DFT results

InGaP2 [P3m1, #156], neutral v_P (next to 3 Ga and 1 In), 36-site supercell by revPBE (remark: doubtful) → total spin magnetic moment of the cell 0.250 Bohr magnetons, largest on-site spin moment 0.018 Bohr magnetons
rock-salt cadmium(II) sulfide, neutral Li_i, 32-site supercell by optB88-vdW (remark: doubtful) → total spin magnetic moment of the cell 0.001 Bohr magnetons, largest on-site spin moment 0.000 Bohr magnetons
Ti2Pt2SiGe [P-4m2], Cu substituting for Pt, 1 in 8 by r2SCAN+rVV10 → total spin magnetic moment of the cell 0.946 Bohr magnetons, largest on-site spin moment 0.143 Bohr magnetons
BaSr3F8 [Pm-3m, #221], neutral v_F, 24-site supercell by DFT (PBE) → total spin magnetic moment of the cell 1 Bohr magnetons, largest on-site spin moment 0.029 Bohr magnetons
SnZrS2Se2 [P3m1, #156], vanadium on the Sn site, 1/4 substitution by vdW-DF2 → total spin magnetic moment of the cell 1 Bohr magnetons, largest on-site spin moment 1.008 Bohr magnetons
ferroelectric LN [R3c, #161], neutral Li_Nb, 40-site supercell by DFT (PBE) → total spin magnetic moment of the cell 4 Bohr magnetons, largest on-site spin moment 0.787 Bohr magnetons
TiSi2O6 [C2, #5], Nb_Ti, 1/4 substitution by PBE+U → total spin magnetic moment of the cell 1 Bohr magnetons, largest on-site spin moment 0.680 Bohr magnetons
Ga6P5As [Pmm2, #25], neutral v_P (site 1 of 3), 24-site supercell by DFT (PBEsol) (remark: doubtful) → total spin magnetic moment of the cell 0.433 Bohr magnetons, largest on-site spin moment 0.044 Bohr magnetons
jadeite (NaAlSi2O6) [C2/c], neutral Al vacancy, 40-atom cell by MS2 → total spin magnetic moment of the cell 3.002 Bohr magnetons, largest on-site spin moment 0.543 Bohr magnetons
beta-silicon nitride, C_N (site 2 of 2), 6.25% C-doped by DFT-LDA (remark: doubtful) → total spin magnetic moment of the cell 0.500 Bohr magnetons, largest on-site spin moment 0.323 Bohr magnetons
InAlP2 [R3m], neutral Al vacancy (site 3 of 4), 48-atom cell by r2SCAN+D3(BJ)-ATM (remark: doubtful: the moment doesn't fit the electron count, so bands are partly filled on this k-mesh) → total spin magnetic moment of the cell 2.749 Bohr magnetons, largest on-site spin moment 0.332 Bohr magnetons
Ga4AlP5 [Imm2, #44], neutral v_P (next to 2 Al and 2 Ga), 30-site supercell by DFT (r2SCAN) (remark: doubtful: the moment doesn't fit the electron count, so bands are partly filled on this k-mesh) → total spin magnetic moment of the cell 0.574 Bohr magnetons, largest on-site spin moment 0.054 Bohr magnetons
rock-salt NaCl [Fm-3m, #225], neutral v_Cl, 32-site supercell by DFT (PBEsol) → total spin magnetic moment of the cell 1 Bohr magnetons, largest on-site spin moment 0.014 Bohr magnetons
Cs2PtI6 [Fm-3m], In substituting for Pt, 1 in 4 by DFT (r2SCAN) (remark: doubtful) → total spin magnetic moment of the cell 0.000 Bohr magnetons, largest on-site spin moment 0.000 Bohr magnetons
Pb3ZrTi2O9 [P4mm], neutral O vacancy (site 2 of 6), 30-atom cell by DFT (PBEsol) (remark: doubtful) → total spin magnetic moment of the cell 0.125 Bohr magnetons, largest on-site spin moment 0.062 Bohr magnetons
W4Se5S3 [Cm, #8], Bi_Se (site 3 of 5), 1/10 substitution by PBE+D3(BJ) (remark: doubtful: the moment doesn't fit the electron count, so bands are partly filled on this k-mesh) → total spin magnetic moment of the cell 0.752 Bohr magnetons, largest on-site spin moment 0.083 Bohr magnetons
tetragonal hafnium dioxide, neutral v_Hf, 24-site supercell by DFT (PBEsol) → total spin magnetic moment of the cell 4 Bohr magnetons, largest on-site spin moment 0.603 Bohr magnetons
CaHgOS [P63mc, #186], F_O, ε_biaxial = +1.6%, strain plane (0001) in the ordered-cell basis, F doping level 25% by DFT (PBEsol) (remark: doubtful) → total spin magnetic moment of the cell 0.189 Bohr magnetons, largest on-site spin moment 0.045 Bohr magnetons
Si7Ge [P-43m, #215], neutral v_Si (next to 1 Ge and 3 Si), 32-site supercell by DFT (PBE) (remark: doubtful: the moment doesn't fit the electron count, so bands are partly filled on this k-mesh) → total spin magnetic moment of the cell 0.518 Bohr magnetons, largest on-site spin moment 0.044 Bohr magnetons
LiCaP [P31m, #157], Mg_Li, 1/9 substitution by DFT (r2SCAN) (remark: doubtful) → total spin magnetic moment of the cell 0.482 Bohr magnetons, largest on-site spin moment 0.021 Bohr magnetons
YInN2 [Cmmm, #65], C_N (site 3 of 4), 6.25% C-doped by DFT (PBEsol) → total spin magnetic moment of the cell 0.926 Bohr magnetons, largest on-site spin moment 0.160 Bohr magnetons
InAlSe2 [Cm, #8], Zn_Al (site 3 of 3), 11.1% Zn-doped by PBE+D3(BJ) (remark: doubtful) → total spin magnetic moment of the cell 0.341 Bohr magnetons, largest on-site spin moment 0.026 Bohr magnetons
Bi2FeAlO6 [R3, #146], Ru_Fe, 1/4 substitution by PBEsol+U (remark: not the ground state) → total spin magnetic moment of the cell 16 Bohr magnetons, largest on-site spin moment 4.125 Bohr magnetons
Na2Li4CdCl8 [I4/mmm], neutral Cd-on-Na antisite, 30-atom cell by PBE+D3 (remark: doubtful) → total spin magnetic moment of the cell 0.108 Bohr magnetons, largest on-site spin moment 0.085 Bohr magnetons
MgZnO2 [P3m1], Mn substituting for Zn (site 3 of 3), 16.7% Mn by DFT (r2SCAN) → total spin magnetic moment of the cell 4.969 Bohr magnetons, largest on-site spin moment 3.948 Bohr magnetons
caesium lithium sulphate [P63, #173], neutral v_S, 28-site supercell by DFT (PBE) → total spin magnetic moment of the cell 6 Bohr magnetons, largest on-site spin moment 1.252 Bohr magnetons
HfZrTi2O8 [Pm, #6], neutral Ti_i, 24-site supercell by DFT (PBE) (remark: doubtful: the moment doesn't fit the electron count, so bands are partly filled on this k-mesh) → total spin magnetic moment of the cell 1.778 Bohr magnetons, largest on-site spin moment 0.882 Bohr magnetons
Pb4Se3S [Pm-3m], In substituting for Pb (next to 6 Se), 1 in 16 by mBJ (remark: doubtful) → total spin magnetic moment of the cell 0.407 Bohr magnetons, largest on-site spin moment 0.129 Bohr magnetons
Li2TaNbO6 [R3, #146], Zn_Li (site 1 of 2), 1/8 substitution by BLYP (remark: doubtful) → total spin magnetic moment of the cell 0.090 Bohr magnetons, largest on-site spin moment 0.017 Bohr magnetons
Hf2Si3C5 [P3m1, #156], P_C (site 5 of 5), 1/15 substitution by DFT (r2SCAN) → total spin magnetic moment of the cell 0.997 Bohr magnetons, largest on-site spin moment 0.069 Bohr magnetons
Ga3AlN2P2 [Cm, #8], neutral v_Ga (next to 2 N), 32-site supercell by DFT (PBEsol) (remark: doubtful: the moment doesn't fit the electron count, so bands are partly filled on this k-mesh) → total spin magnetic moment of the cell 0.656 Bohr magnetons, largest on-site spin moment 0.117 Bohr magnetons
cubic cerium(IV) oxide, neutral Cu_i, 24-site supercell by DFT-LDA (remark: doubtful: the moment doesn't fit the electron count, so bands are partly filled on this k-mesh) → total spin magnetic moment of the cell 0.802 Bohr magnetons, largest on-site spin moment 0.130 Bohr magnetons